Calculated properties

At the r2SCAN-D4//ωB97X-D3(BJ) level, the product complex of the gas-phase ligand exchange Pt(acac)2 + BH3 → PtH(acac) + BH2OC(CH3)(CHC(CH3)(O)) (singlet; acac: acetylacetonate) (remark: not checked against measurements) shows an enthalpy at 298 K relative to the separated reactants of -149.2 kJ/mol.